{"compound": "CaAgBi", "space_group": "Pnnm", "method": "r²SCAN", "formation energy [eV per atom]": -0.62}
{"compound": "SrY₃Mg₂", "space_group": "P6/mmm", "method": "GGA-PBEsol", "formation energy [eV per atom]": 0.18}
{"compound": "Ta6NbAl", "space_group": "Pmm2", "method": "r²SCAN", "formation energy [eV per atom]": -0.11}
{"compound": "Li2MgCl4", "space_group": "Pmn21", "method": "GGA-PBEsol", "formation energy [eV per atom]": -1.85}